Computed values

compound & symmetry & case & theory & remark & result \\
\hline
ZnTe & F-43m & coherent twin boundary on (111), a rotation twin, under 3% compressive strain along the plane's normal, counting the work against that constant stress & r²SCAN & - & expansion normal to the fault plane 0.025 Å; change in electron potential energy across the fault in the direction of the cation face -0.013 eV \\
bare Ru(0001) slab & - & surface Ru atom (bonded to 9 Ru, and to Cl and Si of the adsorbate; level with the adsorbate-free surface's top heavy atom) beside reacted SiH2Cl2 (split into Cl2Si (on Ru) and 2 × H (on Ru)), coverage 0.99 per nm² & RPBE ΔSCF on r2SCAN+rVV10 geometries & its lab check passed, but had no case like this; other products may be lower & Ru 3d5/2 core-level binding energy relative to E$_F$ (calibrated against one experimental peak) 279.77 eV; Ru 3d5/2 chemical shift referenced to the substrate's own Ru 3d5/2 line -0.23 eV \\